CoMgGeO₄ (Imma, no. 74), -0.5% biaxial strain in the (010) plane
functional: DFT (PBEsol)
net spin moment: 0.0 μB per atom